r2SCAN+D4 predicts that HoSbTe3 [R-3m, no. 166] has a barrier height for layer gliding of 1.80 meV/Å^2.
r2SCAN+U (on a learned potential's structures, which DFT didn't relax again where its forces were small, with any size correction from that potential's own relaxations) predicts that BeAl2O4 (beryllium aluminum oxide) [Pnma, no. 62] has an interstitial H migration barrier along the lowest-energy path of 0.287 eV.
GGA-PBEsol predicts that Ir7Ga [Fm-3m, no. 225] (elements: metals) has a minimum swap energy ΔE_swap over pairs of unlike atoms of 0.22 eV.
r2SCAN+rVV10 gives KC4ON3H2 [P21/c, no. 14] a ΔEf of -0.34 eV/atom.
r²SCAN predicts that the HoZr3Ir2(0 1 0) surface [Pmc21, no. 26] has a work function Φ of 3.04 eV.
r²SCAN predicts that La3PdSb2 [Pnma, no. 62] has a shear modulus μ of 27 GPa and an elastic modulus of 72 GPa.
GW (G₀W₀@HSE06) gives Ag2TeS3 [Cc, no. 9] (start: HSE06) a calculated energy band gap of 2.15 eV.
r²SCAN predicts that In2O3 [Pbcn] has a magnetic moment of 0.00 μ_B/atom.
r2SCAN+rVV10 predicts that CaPt2Zn2 [I4/mmm, no. 139] has an area-weighted mean surface energy from the Wulff construction of 1.306 J/m2, a Wulff area fraction of the main facet family of 39 %, an ECS flatness of 1, an equilibrium crystal shape (ECS) elongation of 1.07, a sphericity of the Wulff shape of 0.95 and an E_f of a 5 nm nanoparticle of -0.530 eV/atom.
r2SCAN+rVV10 gives the (010) surface of YCu2Ga3 [C2/m] a work function Φ of 4.24 eV.
r²SCAN gives KAg7(P2O7)4 [C2] a shear modulus μ of 27 GPa and an elastic modulus of 71 GPa.
r²SCAN predicts that Sr4CdO5 [R-3m, no. 166] has a magnetic moment of 0.00 μ_B/atom.
HSE gives LuBiTe3 [R-3m, no. 166] a calculated energy band gap of 1.44 eV.
r2SCAN+U+rVV10 predicts that spinel ZnGa2O4 [Fd-3m] has a calculated min. direct gap of 3.42 eV.
HSE gives AgCu2PS4 [Pmn21, no. 31] a calculated min. direct gap of 2.66 eV, a calculated energy gap including spin-orbit interaction of 2.48 eV, a density of 4.33 g/cm³ and an energy relative to competing phases of -3 meV atom⁻¹.
r2SCAN+rVV10 gives Zn2Sn2SbAs3 [C2, no. 5] a ΔEf of -0.19 eV/atom.